Crystal	Space group	System	Method	Quadrupole coupling eQVzz/h of ⁹¹Zr [MHz]	Field-gradient asymmetry η	Net spin on the atom (in its Voronoi cell) [electrons]	Net s spin on the atom (in its PAW sphere) [electrons]	Net p spin on the atom (in its PAW sphere) [electrons]	Net d spin on the atom (in its PAW sphere) [electrons]
monoclinic ZrO2	P21/c	C on O's site next to Y on Zr's site, charge +2, spin 1/2, on the O site with 3 Zr at a mean 2.09 Å, about C1 symmetry, nucleus: Zr with 6 O at 2.07 to 2.24 Å and 1 C at 2.31 Å, 2.31 Å from the atom with the most spin	HSE06	37.2	0.32	0.117	0.012	0.006	0.079